- In3GaAsP3 in Pm: DFT (PBEsol) average bond length from P to its 4 closest atoms 2.510 Å, average bond length from As to its 4 closest atoms 2.561 Å
- Al4AsP2Sb in Pmm2: DFT (PBE) average bond length from P to its 4 closest atoms 2.425 Å
- Al3GaP2N2 in Cmc21: DFT (PBE) average bond length from P to its 4 closest atoms 2.343 Å
- Na6Mn2C2AsPO14 in Pm: DFT (PBEsol) average bond length from P to its 4 closest atoms 1.564 Å, average bond length from As to its 4 closest atoms 1.716 Å
- Al5InAs5P in Cm: DFT (PBEsol) average bond length from P to its 4 closest atoms 2.415 Å, average bond length from As to its 4 closest atoms 2.485 Å
- Al6N4AsP in Cm: DFT (PBE) average bond length from P to its 4 closest atoms 2.332 Å, average bond length from As to its 4 closest atoms 2.390 Å
- In5GaAs2P4 in Pm: DFT-LDA average bond length from P to its 4 closest atoms 2.508 Å, average bond length from As to its 4 closest atoms 2.562 Å